Simulation summary

Sc₄SbTeS₂ [P2/m]
functional: PET-MAD-S 1.6 (machine-learned potential)
ΔHf: -1.64 eV/atom